Computed values

cerium mercury vanadium oxide CeHgV2O8 in No. 119 by DFT-r2SCAN → gravimetric capacity when filled with Li 46 mAh/g
monoclinic V2O3 by r2SCAN+U → gravimetric capacity when filled with Li 171 mAh/g
barium vanadium oxide BaV3O8 in No. 11 by r2SCAN+U → gravimetric capacity when filled with Li 63 mAh/g
magnesium vanadium oxide MgVO3 in No. 2, element: Li by DFT-r2SCAN → gravimetric capacity when filled with Li 106 mAh/g
potassium uranium oxide K2UO4 in No. 139 by DFT-r2SCAN → gravimetric capacity when filled with Li 69 mAh/g
uranium oxide U2O5 in No. 55 by DFT-r2SCAN → gravimetric capacity when filled with Li 24 mAh/g
magnesium manganese oxide MgMnO3 in No. 148 by derived from the filling of voids (a learned potential's choice of filling) → gravimetric capacity when filled with Li 103 mAh/g
SrV4O9 in P4/n by r2SCAN+U → gravimetric capacity when filled with Li 61 mAh/g